Simulation summary

With rev-vdW-DF2, we obtain for SiH₃/Mo(321) with 1.8 acac nm⁻² preadsorbed (1.67 nm² cell, acac: acetylacetonate) (remark: this method missed its lab check on clean surfaces; the layer has a lower arrangement that the search missed; the clean surface's cell may differ in width) an adsorption energy penalty vs. the clean surface (positive = weaker binding) of -0.15 eV.